DFT results

VRu₂Zn [P4/mmm], point defect Hf_V, 12.5% Hf-doped by r²SCAN => unit cell dimension a 3.021 Å, c lattice constant 5.930 Å, ⟨d⟩ from the doped site to its 8 NNs 2.653 Å, relative variation of the volume per atom 1.684 %
Ga6Te5Se, Sn substituting for Ga (site 2 of 6) in a sheet, 1 in 18 by r²SCAN => unit cell dimension a 4.116 Å, b-axis lattice constant 23.39 Å, thickness excluding van der Waals radii 5.327 Å, ⟨d⟩ from the doped site to its 4 NNs 2.772 Å, per-atom area change ΔA/A_0 1.633 %